| compound | symmetry | theory | remark | result | measured |
|---|---|---|---|---|---|
| tetragonal Zn4AgBa2Si3 | P-4m2 | r2SCAN | metallic, and in good metals electrons carry most of the heat | bulk over shear modulus 2.16; longitudinal sound speed 4.23 km/s; transverse sound speed 2.26 km/s; mean sound speed 2.53 km/s; Debye temperature 273 K; minimum lattice thermal conductivity 0.64 W/(m K) | - |
| tetragonal HgMgSe2 | P-4m2 | r²SCAN+rVV10 | - | volume 27.4 Å³ per atom | - |
| rhombohedral Ti2Se3 | R-3 | r2SCAN | - | resistivity times mean free path along worst axis 110 ×10⁻¹⁶ Ω m²; spin polarisation of current 26 % | - |
| monoclinic FeBi3O7 | P21 | r²SCAN+U shifted to the HSE06 gap | - | refractive index at 589 nm (at 49° from c) 2.65; refractive index at 589 nm (along b) 2.72; refractive index at 589 nm (at 32° from a) 2.87 | - |
| tetragonal ZnPd2Hf | P4/mmm | r2SCAN | - | unscreened plasma energy of free electrons 5.06 eV; least unscreened plasma energy over polarisations 4.39 eV; lowest plasmon 11.96 eV; plasmonic quality −ε1/ε2 at 633 nm 0.01; sunlight absorbed by an opaque piece 43 %; daylight through a 10 nm film 36 % | - |
| monoclinic C13H17N3O | Cc | r²SCAN+rVV10 | - | volume 8.4 Å³ per atom | - |
| Zr2Mn2Sn | Cmmm | r2SCAN | - | bulk modulus 91 GPa | - |
| Ba4YSn3O12 | Im-3m | r2SCAN | - | net magnetic moment 0.05 μB per atom | - |
| orthorhombic Pd3Ge | Cmcm | r2SCAN | - | elastic constant (C44) 52.1 GPa; elastic constant (C55) 53.8 GPa; elastic constant (C66) 67.2 GPa | - |
| rhombohedral RbAsF6 | R-3 | HSE06 | - | calculated band gap 8.25 eV | - |
| zinc-blende GeSi | - | GW (G0W0@r²SCAN) | - | calculated least direct gap 2.61 eV; quasiparticle weight at valence top 0.78; quasiparticle weight at conduction bottom 0.79; calculated band gap with spin-orbit coupling 1.19 eV; calculated least direct gap with spin-orbit coupling 2.56 eV | Si0.5Ge0.5 (alloy, amorphous): optical gap = 1.43 eV (film, hydrogenated a-Si,Ge:H, about 50 at.% Ge, magnetron sputtered, Tauc plot) |
| hexagonal Ni3SrSi2 | P63/mmc | r2SCAN | - | elastic constant (C11) 208 GPa; elastic constant (C12) 126 GPa; elastic constant (C13) 44.6 GPa; elastic constant (C33) 170 GPa; elastic constant (C44) 43.9 GPa | - |